We ran DFT-r2SCAN on C_i diffusion in zincblende ZnTe (neutral) (remark: this method missed its lab check) and found that its 3D migration barrier is 0.93 eV.